DFT results

compound & space group & theory & result \\
\hline
Pb$_{2}$OFBr & Cmme, No. 67 & HSEsol & max. Γ phonon freq. (computed cell) 452.0 cm^-1 \\
ordered Sn$_{0.5}$Si$_{0.5}$O$_{2}$ & P6$_{3}$, No. 173 & optB88-vdW & max. Γ phonon freq. (computed cell) 1108 cm^-1 \\
Ca$_{2}$YSe$_{3}$ & C2/m, No. 12 & MACE-MPA-0 (machine-learned potential) & max. Γ phonon freq. (computed cell) 194.6 cm^-1 \\
ordered SrAg$_{3}$Al$_{1.5}$Ga$_{0.5}$ & P$\bar{6}$m2, No. 187 & r2SCAN & max. Γ phonon freq. (computed cell) 280.0 cm^-1; formation energy referenced to the P6/mmm phases of SrAg$_{3}$Ga$_{2}$ and SrAg$_{3}$Al$_{2}$ 1.398 meV/atom \\
Pb$_{4}$SnS$_{3}$Te$_{2}$ & Imm2, No. 44 & PET-OMat-S (machine-learned potential) & max. Γ phonon freq. (computed cell) 207.2 cm^-1 \\
Fr$_{2}$BiP$_{2}$ & Fmmm, No. 69 & PBEsol & max. Γ phonon freq. (computed cell) 479.8 cm^-1 \\
Zr$_{2}$AgCu & P4mm, No. 99 & PET-OMat-S (machine-learned potential) & max. Γ phonon freq. (computed cell) 219.0 cm^-1 \\
ordered Rb$_{0.5}$Na$_{0.5}$AuSe$_{0.5}$S$_{0.5}$ & Amm2, No. 38 & r2SCAN & max. Γ phonon freq. (computed cell) 334.3 cm^-1 \\
Ag$_{2}$Hf$_{2}$NbPO$_{10}$ & C2, No. 5 & r2SCAN & max. Γ phonon freq. (computed cell) 1026 cm^-1 \\
ordered Sn$_{0.5}$Ge$_{0.5}$Te$_{2}$ & P$\bar{4}$2c, No. 112 & PBEsol & max. Γ phonon freq. (computed cell) 239.8 cm^-1 \\
Rb$_{2}$SrSnPbSe$_{4}$ & Cm, No. 8 & r2SCAN & max. Γ phonon freq. (computed cell) 204.9 cm^-1; formation energy referenced to the C2/m phases of Rb$_{2}$SrSn$_{2}$Se$_{4}$ and Rb$_{2}$SrPb$_{2}$Se$_{4}$ -1.019 meV/atom \\
GaTaO4 & Pnc2 & r2SCAN & max. Γ phonon freq. (computed cell) 869.3 cm^-1 \\
RbScZnBr$_{4}$Cl$_{2}$ & C2, No. 5 & r2SCAN & max. Γ phonon freq. (computed cell) 296.4 cm^-1; formation energy referenced to the P312 phases of RbScZnBr$_{6}$ and RbScZnCl$_{6}$ -0.364 meV/atom \\
Hf$_{2}$ZrS$_{4}$Se$_{2}$ & Cm, No. 8 & HSE06+D3 & max. Γ phonon freq. (computed cell) 319.4 cm^-1; formation energy referenced to the P31m phases of Hf$_{3}$S$_{4}$Se$_{2}$ and Zr$_{3}$S$_{4}$Se$_{2}$ 0.623 meV/atom \\
BeHgS$_{2}$ & P$\bar{4}$m2, No. 115 & r2SCAN & max. Γ phonon freq. (computed cell) 527.1 cm^-1 \\
FrRbAg$_{2}$Se$_{2}$ & C2/m, No. 12 & r2SCAN & max. Γ phonon freq. (computed cell) 167.4 cm^-1 \\
Ge-IV & - & PET-OMat-S (machine-learned potential) & max. Γ phonon freq. (computed cell) 242.5 cm^-1 \\
ordered Hg$_{0.25}$Zn$_{0.75}$Se$_{0.25}$Te$_{0.5}$S$_{0.25}$ & Pm, No. 6 & r2SCAN & max. Γ phonon freq. (computed cell) 288.6 cm^-1; formation energy referenced to the Pmm2 phases of HgZn$_{3}$SeTe$_{3}$ and HgZn$_{3}$SeS$_{3}$ 17.19 meV/atom \\
ordered Hf$_{2}$Te$_{0.5}$S$_{0.5}$ & Amm2, No. 38 & SevenNet-l3i5 (machine-learned potential) & max. Γ phonon freq. (computed cell) 315.8 cm^-1 \\
In4Sb3P & Cm & r2SCAN & max. Γ phonon freq. (computed cell) 282.5 cm^-1; formation energy referenced to the P63mc phases of InSb and InP 40.45 meV/atom \\
Si$_{2}$GeO$_{6}$ & Cc, No. 9 & r2SCAN & max. Γ phonon freq. (computed cell) 1150 cm^-1; formation energy referenced to the C2/c phases of SiO$_{2}$ and GeO$_{2}$ 9.177 meV/atom \\
CdHgC4N4SeS3 & P1 & r2SCAN & max. Γ phonon freq. (computed cell) 2202 cm^-1; formation energy referenced to the I$\bar{4}$ phases of CdHgC$_{4}$N$_{4}$Se$_{4}$ and CdHgC$_{4}$N$_{4}$S$_{4}$ 0.096 meV/atom \\
SrCaZnTe3 & Cmcm & PET-OMAD-S (machine-learned potential) & max. Γ phonon freq. (computed cell) 203.1 cm^-1 \\
SrBiSbSnO$_{6}$ & R3, No. 146 & r2SCAN & max. Γ phonon freq. (computed cell) 649.0 cm^-1 \\
ordered AuPSe$_{0.5}$S$_{1.5}$ & P1, No. 1 & rVV10 & max. Γ phonon freq. (computed cell) 609.5 cm^-1; formation energy referenced to the Cm phases of AuPS$_{2}$ and AuPSe$_{2}$ 11.59 meV/atom \\
Al$_{3}$GaTiO$_{8}$ & Cm, No. 8 & r2SCAN & max. Γ phonon freq. (computed cell) 882.6 cm^-1; formation energy referenced to the C2/m phases of Ga$_{4}$TiO$_{8}$ and Al$_{4}$TiO$_{8}$ 6.104 meV/atom \\
Ca$_{3}$SbCl$_{3}$ & Pm$\bar{3}$m, No. 221 & PBEsol & max. Γ phonon freq. (computed cell) 261.5 cm^-1; polycrystalline Poisson's ratio ν (Hill average) 0.235; longitudinal sound speed in the polycrystalline material 4.795 km s⁻¹; S-wave velocity of the polycrystalline material 2.821 km s⁻¹; Debye temperature (elastic) 302.6 K \\
AuAlSeS & Pma2 & HSE06+D3 & max. Γ phonon freq. (computed cell) 492.6 cm^-1; formation energy referenced to the Pccm phases of AuAlS$_{2}$ and AuAlSe$_{2}$ 1.948 meV/atom \\
rock-salt MgSe & - & r2SCAN & max. Γ phonon freq. (computed cell) 328.4 cm^-1 \\
Nb$_{2}$Ru & C2/m, No. 12 & MACE-MPA-0 (machine-learned potential) & max. Γ phonon freq. (computed cell) 248.0 cm^-1 \\
SnGeC2 & Cmmm & r2SCAN+D3(BJ) & max. Γ phonon freq. (computed cell) 787.8 cm^-1; formation energy referenced to the P42/mnm phases of GeC and SnC 40.58 meV/atom \\
Zn$_{4}$N & Pm$\bar{3}$m, No. 221 & MACE-MPA-0 (machine-learned potential) & max. Γ phonon freq. (computed cell) 357.9 cm^-1 \\